Calculated properties

With r2SCAN, we obtain for CdZnHfSc (space group P4mm) an electron-phonon resistivity at 300 K of 46.5 μΩ·cm.
Calculations on ZnRu3V2 (space group P4/mmm) with PBEsol yield an electron-phonon resistivity at 300 K of 35.5 μΩ·cm.
With r2SCAN, we obtain for SnIn2CuSr (space group I4mm) (at the lattice parameters of SrAgIn2Sn) an electron-phonon resistivity at 300 K of 14.8 μΩ·cm.
With r2SCAN, we obtain for InNb4GeN2 (space group P-6m2) an electron-phonon resistivity at 300 K of 46.5 μΩ·cm.
Calculations on SrMgAl3 (space group I-4m2) with PBEsol yield an electron-phonon resistivity at 300 K of 15.1 μΩ·cm.
With r2SCAN, we obtain for In3P2As (space group P-3m1) (uniaxial [0001] strain of -1%) an electron-phonon resistivity at 300 K of 43.2 μΩ·cm.
Calculations on Mg2Cd (space group C2/c) with PBEsol yield an electron-phonon resistivity at 300 K of 7.2 μΩ·cm.
Calculations on Al2BaH2 (space group P-3m1) (at the lattice parameters of BaGa2H2) with r2SCAN (remark: doubtful) yield an electron-phonon resistivity at 300 K of 29.2 μΩ·cm.
With PBEsol, we obtain for ZnIr2Ge (space group Fm-3m) (remark: doubtful) an electron-phonon resistivity at 300 K of 14.5 μΩ·cm.
Calculations on Ag3Al5 (space group P4mm) with r2SCAN yield an electron-phonon resistivity at 300 K of 6.4 μΩ·cm.
With PBEsol, we obtain for SnInAuPd2 (space group P3m1) an electron-phonon resistivity at 300 K of 16.7 μΩ·cm.
With PBEsol, we obtain for AlCuMo (space group Imma) an electron-phonon resistivity at 300 K of 38.9 μΩ·cm.
Calculations on Ir4TiMg3 (space group P4/mmm) with PBEsol yield an electron-phonon resistivity at 300 K of 5.3 μΩ·cm.
Calculations on Ga2Pt2ScLa (space group P-3m1) with PBEsol yield an electron-phonon resistivity at 300 K of 36.2 μΩ·cm.
With r2SCAN, we obtain for W3Ta2Mo (space group P4/mmm) an electron-phonon resistivity at 300 K of 4.7 μΩ·cm.
With r2SCAN, we obtain for W2VTiN4 (space group Pmm2) an electron-phonon resistivity at 300 K of 44.9 μΩ·cm.